First-principles data

We ran DFT (PBEsol) on Fe2Co3Pt (space group Cmmm, no. 65) (uniaxially strained by -2% along [001]) and found that its net magnetic moment μ is 1.85 μB per atom.

When FeSe (space group Fm-3m) is calculated with DFT-LDA (remark: not the ground state), the net magnetic moment μ is 1.44 μB per atom.

When Mn2FeNi (space group P2/m, no. 10) (-1.6% (001) biaxial strain) is calculated with DFT (PBE) (remark: doubtful), the net magnetic moment μ is 0.47 μB per atom.

When Gd2Ru7Tl2In14 (space group Cmmm) is calculated with PBE+U, the net magnetic moment μ is 0.57 μB per atom.